Simulation summary

* (11-20) trigonal SnPbSSe surface [P3m1, No. 156], film thickness 4.1 Å: PET-OMat-S (machine-learned potential) specific surface energy 0.15 J/m²
* (110) tetragonal WGeSi surface [I4mm, No. 107], film thickness 9.3 Å: r2SCAN+D3(BJ)-ATM specific surface energy 2.38 J/m²
* (11-20) rhombohedral In4NPAs2 surface [R3m, No. 160], film thickness 10.2 Å: PET-OMat-S (machine-learned potential) specific surface energy 0.30 J/m²
* (010) monoclinic Ca4CTeI2 surface [C2/m, No. 12], film thickness 10.4 Å: DFT-PBE specific surface energy 0.43 J/m²
* (001) monoclinic Sc2AlN3 surface [C2/m, No. 12], film thickness 11.8 Å: MACE-MPA-0 (machine-learned potential) specific surface energy 1.97 J/m²
* (110) B2 MgAu surface, film thickness 4.6 Å: DFT-PBE (remark: doubtful: it includes the strain energy of another functional's geometry) specific surface energy 0.77 J/m²
* (100) orthorhombic Ag2Cd surface [Immm, No. 71], film thickness 9.1 Å: DFT-PBEsol (remark: doubtful: it includes the strain energy of another functional's geometry) specific surface energy 1.04 J/m²
* (110) orthorhombic TiCoCu2 surface [Pmmm, No. 47], film thickness 4.3 Å: MACE-MPA-0 (machine-learned potential) specific surface energy 1.33 J/m²